{"compound": "B2 ScCu", "space_group": "Pm-3m", "method": "PBE0", "formation energy [eV/atom]": -0.24}
{"compound": "L21 Pd₂MnSn", "method": "rev-vdW-DF2", "formation energy [eV/atom]": -0.38}